First-principles data

* Ti5MgO10 (P2_1): PBEsol+DMFT at 600 K proportion of the DMFT states at the poorer bandgap edge belonging to one kind of magnetic ion 52 %